DFT results

We ran DFT (PBEsol) on a neutral missing silicon atom (site 9 of 11) in Ge3Si11 (space group R3m, #160) (42 atoms/cell) and found that its average outward displacement of the defect's nearest neighbors is -0.561 Å and its maximum host-atom displacement Δr_max is 1.896 Å.

We ran DFT (LDA) on a neutral Ti vacancy (site 1 of 2) in HfTiSi2 (space group Pmc21) (32-atom cell) and found that its average outward displacement of the defect's nearest neighbors is -0.070 Å and its maximum host-atom displacement Δr_max is 0.103 Å.

When a neutral C vacancy in magnesite (MgCO3) (space group R-3c) (30-atom cell) is calculated with DFT (PBEsol), the average outward displacement of the defect's nearest neighbors is -0.058 Å and the maximum host-atom displacement Δr_max is 0.059 Å.

We ran DFT (PBE) on a neutral Ge vacancy in SnGeO4 (space group Pmn21) (24-atom cell) and found that its average outward displacement of the defect's nearest neighbors is 0.141 Å and its maximum host-atom displacement Δr_max is 0.334 Å.